When orthorhombic B$_3$Hf$_2$ [Cmcm] is calculated with r²SCAN, the real part of the dielectric function at 633 nm is 6.0 and the Im(ε) at 633 nm is 16.
We ran r²SCAN on YScAl2 [P4/mmm] and found that its real part of the dielectric function at 633 nm is -2.3 and its Im(ε) at 633 nm is 30.
When cubic Co$_2$NbZn [Fm$\bar{3}$m] is calculated with r²SCAN, the real part of the dielectric function at 633 nm is 15 and the Im(ε) at 633 nm is 30.
We ran r²SCAN on monoclinic B$_2$Pd$_5$ [C2/c] and found that its real part of the dielectric function at 633 nm is -5.5 and its Im(ε) at 633 nm is 20.
We ran r2SCAN+rVV10 on tetragonal OSe$_2$SnY [P4/nmm] and found that its real part of the dielectric function at 633 nm is 4.1 and its Im(ε) at 633 nm is 2.0.
When monoclinic Al$_5$Ni$_2$ [C2/c] is calculated with r²SCAN, the real part of the dielectric function at 633 nm is -0.77 and the Im(ε) at 633 nm is 36.
When cubic AlSnTa$_6$ [Pm$\bar{3}$] is calculated with r²SCAN, the real part of the dielectric function at 633 nm is 4.3 and the Im(ε) at 633 nm is 27.
We ran r2SCAN+rVV10 on monoclinic Bi$_2$GeTe$_3$Y$_6$ [C2/m] and found that its real part of the dielectric function at 633 nm is 9.5 and its Im(ε) at 633 nm is 8.5.
When orthorhombic Ag$_2$Ca$_8$Rh$_3$ [Cmmm] is calculated with r²SCAN, the real part of the dielectric function at 633 nm is -8.5 and the Im(ε) at 633 nm is 12.
We ran r²SCAN on trigonal Ag$_3$Au$_2$Sc$_4$ [P$\bar{3}$m1] and found that its real part of the dielectric function at 633 nm is -6.0 and its Im(ε) at 633 nm is 10.
We ran r²SCAN on tetragonal CoGa$_5$Li [P4/mmm] and found that its real part of the dielectric function at 633 nm is -5.6 and its Im(ε) at 633 nm is 29.
When orthorhombic BaRh$_5$Sb$_2$ [Immm] is calculated with r²SCAN, the real part of the dielectric function at 633 nm is -6.5 and the Im(ε) at 633 nm is 22.
We ran r²SCAN on orthorhombic C$_2$Ti$_4$Zn [Cmcm] and found that its real part of the dielectric function at 633 nm is 5.3 and its Im(ε) at 633 nm is 17.
When tetragonal AlIrNbNi [I$\bar{4}$m2] is calculated with r²SCAN, the real part of the dielectric function at 633 nm is 5.2 and the Im(ε) at 633 nm is 31.
When orthorhombic Ge$_2$Ni$_8$P [Immm] is calculated with r²SCAN, the real part of the dielectric function at 633 nm is -6.6 and the Im(ε) at 633 nm is 17.
We ran r²SCAN on La4MgGa3 [P4/mmm] and found that its real part of the dielectric function at 633 nm is -2.2 and its Im(ε) at 633 nm is 23.